According to HSE06 ΔSCF on r2SCAN geometries, an In atom (with a share of the trapped electrons; neighbours O at 2.10, 2.16, 2.18, 2.20 and 2.57 Å; nearest metal In at 3.04 Å; 1.93 Å from the defect) at an O vacancy (charge 0; the missing O was bonded to 3 In; nearest metals In at 1.8 Å, In at 1.9 Å, In at 2.3 Å, Ga at 3.2 Å and Zn at 3.6 Å) in amorphous InGaZnO4 with a low mass density of 4.75 g cm⁻³ (remark: not checked against measurements; a learned potential made the glass) has a core-level In 3d binding-energy shift (relative to its element's mean in the defect-free film) of -0.68 eV.